First-principles data

gas-phase dissociative ionization e⁻ + HiPr-amd → CH3CHNC(CH3)NHCH(CH3)2⁺ + CH3 + 2 e⁻, parent molecule: N,N'-diisopropylacetamidine | ωB97M-V//ωB97X-D3(BJ) | thermochemical threshold energy at 0 K 8.35 eV
gas-phase electron-impact dissociative ionization e + CoF(OH) → CoF⁺ + OH + 2e | PBE0-D3(BJ)//ωB97X-D3(BJ) (remark: not checked against measurements) | thermochemical threshold energy at 0 K 12.82 eV
[NbOCl(OH)4]²⁻ dianion in the aqueous phase, dist. oct., spin mult. 1 | B3LYP-D4/C-PCM with no outer waters | bond length from Nb to Cl 2.948 Å | bond length from Nb to oxo 1.754 Å | shortest bond length from Nb to hydroxide 1.999 Å | longest bond length from Nb to hydroxide 2.048 Å
TaN in P-6m2, WC-type crystal, [2-1-10] compressive loading, cell otherwise free to relax | r²SCAN | strain energy (at 0.8% compressive strain) 1.3 meV/atom | strain energy (at 2% compressive strain) 8.5 meV/atom | strain energy (at 4% compressive strain) 36.2 meV/atom | strain energy (at 6% compressive strain) 86.6 meV/atom | strain energy (at 8% compressive strain) 162.9 meV/atom | strain energy (at 10% compressive strain) 268.9 meV/atom